First-principles data

According to r2SCAN meta-GGA, the (010) surface of ScAlN2 [Pmc21] has a specific surface energy of 1.83 J/m2.
According to r2SCAN+rVV10 with independent particles and HSE06's gap, at long wavelengths, BiAlTe [#62] (gap: HSE06, wavelength: 589, thickness: 500) has an independent-particle refractive index in the long-wavelength limit of 3.42 and a zero-frequency birefringence at the independent-particle level of 0.240.